formula	case	functional	remark	initial-state In 1s core-level shift (CLS) from the mean In binding energy in the defect-free film [eV]	In 1s binding energy shift in the initial-state approximation, relative to the same atom without the defect [eV]
InGaZnO4 (amorphous)	In atom (bonded to 6 O; 3.53 Å from the defect) at an O vacancy holding one H (charge -1; as H on metal; the missing O was bonded to 1 In, 1 Ga and 1 Zn; nearest metals In at 1.8 Å, Zn at 1.9 Å, Ga at 2.1 Å, In at 2.7 Å and In at 3.5 Å)	r²SCAN	not checked against measurements; a learned potential made the glass; it may ionize in a larger cell; metals trap two of the electrons, and in HSE06 such forms are almost never as stable as charge +1; without the cell's charged background, about 0.2 eV higher per unit of positive charge; with the core hole its sign may differ	-0.27	-0.08